DFT results

Q: What does PBEsol+D3 give for MgCdZnSe$_3$(010) (No. 44) (8.3 Å film)?
A: The electron affinity is 4.06 eV.

Q: What does HISS give for Cs$_2$K$_2$OsO$_4$(010) (No. 12) (6.4 Å film)?
A: The electron affinity is 0.87 eV.